r²SCAN gives Mo2Pt3 intermetallic (P-3m1) an E_f of 0.09 eV/atom.
PBEsol+D3(BJ) gives AgCuSn intermetallic (I4/mmm) an E_f of 0.00 eV/atom.
GGA-PBEsol predicts that Cu6S4SeTe (P3m1) has a C33 of 128.6 GPa and a C44 of 14.26 GPa.
LDA gives the calcium zinc sulfide CaZn3S4 (P3m1) a volume of 20.7 Å^3/atom.